Computed values

- CrTiF5 (Immm): PBEsol+DMFT largest lasting moment of a d shell in the paramagnet 3.946 μB, largest instantaneous moment of a d shell 3.968 μB
- PbGe3Si14C2 (Pm): r2SCAN meta-GGA volume 19 Å³ per atom
- SnGeSi6 (I-4), +2.4% biaxial strain in the (100) plane, other dimensions held: MACE-MPA-0 (machine-learned potential) energy relative to the unstrained cell 13.79 meV/atom, mean in-plane stress, positive in tension 3.857 GPa
- Rh21CoPt2 (Immm): PBEsol+DMFT largest lasting moment of a d shell in the paramagnet 1.168 μB, largest instantaneous moment of a d shell 1.831 μB, mass enhancement of the quasiparticles 1.374
- Ge2SeTe, ultrathin sheet, -1.5% biaxial strain in its plane: PET-OMAD-S (machine-learned potential) energy relative to the unstrained cell 3.479 meV/atom, mean in-plane stress, positive in tension -0.908 N/m
- Ca8Co (Fm-3m): PET-OMat-S (machine-learned potential) bulk modulus 20 GPa
- Mo2WRu4Co (C2/m): r2SCAN meta-GGA density of states within about 0.2 eV of the Fermi level 0.828 states/eV per atom
- MoPd2 (Cmcm): DFT-LDA density of states within about 0.2 eV of the Fermi level 0.576 states/eV per atom
- güggenite (MgCu2O3), +1% uniaxial strain along [100], other dimensions held: optPBE-vdW (remark: doubtful: the average over energy may be far from the value at the Fermi level itself, and can even change the other way) density of states within about 0.4 eV of the Fermi level 0.390 states/eV per atom
- RbBiCl6 (R-3m), on the lattice of CsBiCl6: evGW@r²SCAN calculated smallest direct gap 4.132 eV
- V2WGe2 (P4/mbm): PET-OMat-S (machine-learned potential) shear modulus (Hill average) 60.51 GPa, Young's modulus (Hill average) 163.4 GPa, elastic constant C11 247.2 GPa, elastic constant C12 207.1 GPa, elastic constant C13 135.4 GPa, elastic constant C33 214.9 GPa
- Nb3Mn5Co3Ga (P3m1): r2SCAN meta-GGA elastic constant C33 382.2 GPa, elastic constant C44 76.55 GPa, Poisson's ratio (Hill average) 0.341, longitudinal speed of sound in a polycrystal 6.461 km/s, transverse speed of sound in a polycrystal 3.175 km/s, elastic Debye temperature 458.6 K